DFT results

When monoclinic Pb₂Zn₂SSe₃ [Cm, no. 8] is calculated with LDA (remark: doubtful: it includes the strain energy of another functional's geometry), the formation energy per atom is -0.50 eV per atom.
We ran r2SCAN on hexagonal W₃Co₂Cu₃ [P6̄2m, no. 189] and found that its formation energy per atom is 0.39 eV per atom.
When LiScSeTe [R3m] is calculated with PET-OMat-S+D3(BJ) (machine-learned potential), the formation energy per atom is -1.11 eV per atom.
We ran r2SCAN+rVV10 on Ti3NbMn4 [C2/m] and found that its formation energy per atom is -0.10 eV per atom.